First-principles data

Crystal	Space group	System	Method	Remark	E_surf [J m⁻²]	measured
baddeleyite titania (0 1 0) surface	-	film 4.9 angstroms in thickness	GGA-PBEsol	-	1.77	TiO2 (rutile, P42/mnm): mean surface energy 2.2 J/m² (anhydrous surface)
HfO2	Pca21	(100) surface, 10.4 Å film	GGA-PBE	doubtful: it includes the strain energy of another functional's geometry	1.19	-
hcp nickel (0001) surface	P63/mmc	film 4.0 angstroms in thickness	GGA-PBEsol	-	2.22	Ni (Fm-3m): mean surface energy 1.86 J/m²
mohite (dicopper tin trisulfide)	-	(0 1 0) surface, film 11.4 angstroms in thickness	PBE+D3(BJ)	doubtful: it includes the strain energy of another functional's geometry	0.71	-
Mn3Ir	P63/mmc	(0001) surface, 7.9 Å film	r²SCAN	doubtful	2.86	-
α-PbO2-type SnO2	Pbcn	(001) surface, 5.3 Å film	LAK	doubtful: it includes the strain energy of another functional's geometry	1.65	-
InGa2Al2Sb5	R3m	(11-20) surface, 8.9 Å film	GGA-PBE	-	0.43	-
B1 barium selenide (0 0 1) surface	-	film 6.7 angstroms in thickness	r2SCAN+D3(BJ)	-	0.41	-